DFT results

Calculations on Be2Si2P3As (C2, #5) with PET-OMAD-S (machine-learned potential) yield a Voigt–Reuss–Hill shear modulus of 59.40 GPa, a modulus of elasticity (Hill average) of 145.8 GPa, a Poisson's ratio (Voigt–Reuss–Hill average) of 0.228, a v_L (polycrystal) of 7.553 km s⁻¹, a shear sound speed (polycrystalline) of 4.485 km s⁻¹ and an elastic Debye temperature θ_D of 574.9 K.
Calculations on Hf4ZrC4 (I4/m) with PET-MAD-S 1.6 (machine-learned potential) yield a Voigt–Reuss–Hill shear modulus of 141.8 GPa, a modulus of elasticity (Hill average) of 335.0 GPa, a C11 of 371.5 GPa, a C12 of 70.96 GPa, a C13 of 67.84 GPa and a C33 of 420.9 GPa.